First-principles data

With HSE06+D3, we obtain for C₇H₈N₄Te (space group P2₁) (at p = 3 GPa) a conduction-band effective mass of 2.83 m0.